DFT results

crystal & space group & case & method & remark & formation energy [eV] \\
\hline
tetragonal Ba$_{9}$SrCa$_{2}$ intermetallic & P4/mmm, No. 123 & neutral antisite Ba on the Ca sublattice, relative to the pure elements, supercell of 24 atoms & BEEF-vdW & doubtful: it includes the strain energy of another functional's geometry & -0.06 \\
monoclinic barium lanthanum silver sulfide (BaLaAgS$_{3}$) & C2/m, No. 12 & neutral antisite Ba on the La sublattice, relative to the pure elements, supercell of 36 atoms & r2SCAN+D3(BJ) & - & 2.27 \\
tetragonal YTi$_{3}$Pd$_{12}$ intermetallic & P4/mmm, No. 123 & neutral vacant Ti site (site 2 of 2), relative to the pure elements, supercell of 32 atoms & GGA-PBEsol & - & 4.24 \\
triclinic ordered Ga$_{0.125}$Al$_{0.875}$P$_{0.5}$As$_{0.5}$ & P1, No. 1 & neutral vacant Al site (site 6 of 7), relative to the pure elements, supercell of 32 atoms & r²SCAN & - & 4.67 \\
LaHI$_{2}$ & - & neutral vacant H site in a sheet, relative to the pure elements, supercell of 64 atoms & GGA-PBEsol & - & 1.09 \\
orthorhombic scandium indium nitride (Sc$_{4}$In$_{3}$N$_{7}$) & Imm2, No. 44 & neutral antisite In on the Sc sublattice (site 2 of 4), relative to the pure elements, supercell of 28 atoms & GGA-PBEsol & - & 4.22 \\
Bi3Te2Se & P-3m1 & neutral Te vacancy (site 2 of 2), 36-atom cell, from the pure elements & LDA & doubtful: it includes the strain energy of another functional's geometry & 1.78 \\
rhombohedral potassium indium hydride (KInH) & R-3m, No. 166 & neutral Kr at an interstitial site, relative to the pure elements, supercell of 24 atoms & MACE-MPA-0 (machine-learned potential) & - & -0.73 \\